First-principles data

When the point defect Zn_Pd in Cu6PdPt [P4/mmm, no. 123] (1 in 4) is calculated with DFT-LDA, the density of states within about 0.4 eV of the Fermi level is 0.332 states/eV per atom.

When the point defect Sn_Bi in AsBiCs2Sr2 [P4mm, no. 99] (1 in 4) is calculated with vdW-DF-cx, the net spin moment of the cell is 1 μB and the largest spin moment on one atom is 0.503 μB.